First-principles data

Crystal; Space group; System; measured; Theory; Remark; Result
NaCl-type MgSe; -; -; MgSe (zincblende, F-43m): band gap 4.0 eV; GLLB-SC; -; calculated electronic band gap 3.94 eV
Li2TlPO4; I-42m; -1.5% uniaxial strain along [100], other dimensions held; -; LDA+SOC; -; lowest optical-branch frequency at the BZ center (negative for an imaginary mode) 58.45 cm⁻¹
monoclinic CH4; C2/c; at 8 GPa; -; DFT (LDA); without LO-TO splitting; maximum zone-center phonon frequency (no LO-TO splitting) 3134 cm⁻¹
hexagonal Mo2Ru3Ni; P-6m2; -; -; SevenNet-l3i5 (machine-learned potential); -; cell volume per atom 14.1 Å³/atom
KCaBiI6; P312; +0.8% biaxial strain in the (0001) plane; -; r2SCAN+D3(BJ)-ATM; -; "average electronic part of the relative permittivity 3.846; mean long-wavelength refractive index 1.961; birefringence (n_e − n_o) -0.127"
hexagonal ordered KBeP0.5As0.5; P-6m2; -; -; N12; -; E_form -0.26 eV atom⁻¹
triclinic ordered Mg0.5Hg0.5SnAs1.5P0.5; P1; +2.25% biaxial strain in the (001) plane; -; DFT-PBEsol; without LO-TO splitting; maximum zone-center phonon frequency (no LO-TO splitting) 328 cm⁻¹
monoclinic LaAuS3; P21/m; -; -; SevenNet-l3i5+D3(BJ) (machine-learned potential); -; "shear modulus (VRH average) 14.17 GPa; polycrystalline Young's modulus (Hill) 39.15 GPa; highest phonon frequency at q = 0 for the cell used in the calculation 373.3 cm⁻¹; Poisson's ratio (Voigt–Reuss–Hill average) 0.381; v_L (polycrystal) 3.534 km s⁻¹; transverse sound velocity v_t of the polycrystalline aggregate 1.548 km s⁻¹"
tetragonal CaCd2Ag2; I4/mmm; -; -; DFT-PBEsol; -; "Drude ħω_p (rms average over x, y and z) 6.350 eV; Drude ħω_p (ab-plane component) 6.108 eV; unscreened plasma frequency along c 6.809 eV; direction-averaged ρλ 11.13 10⁻¹⁶ Ω m²; in-plane ρ_0 × λ (⊥ c) 11.73 10⁻¹⁶ Ω m²; c-axis resistivity–mean free path product 10.11 10⁻¹⁶ Ω m²"
orthorhombic AsOF; Pna21; +1% uniaxial strain along [001]; -; r2SCAN+D3(BJ); -; cell volume per atom 16.8 Å³/atom
rhombohedral RuNi2Ag; R-3m; -; -; PBEsol+SOC; -; calculated electronic band gap 0.00 eV
CH2ClF; P21; at 2 GPa; -; HSE06+D3; -; lowest optical-branch frequency at the BZ center (negative for an imaginary mode) 67.70 cm⁻¹
monoclinic CaCdH2O2F2; Pm; -; -; rMS-RPBEl; -; E_form -1.91 eV atom⁻¹
InGaPSb; R3m; -; -; DFT (LDA); -; DOS near E_F (about ±0.2 eV) 0.143 states/eV per atom
CaNiLiGa; R3m; -; -; DFT-HSE06; -; B_0 47 GPa
RbGaO2; I-42d; -; -; DFT-PBEsol; -; low-frequency dielectric constant 9.4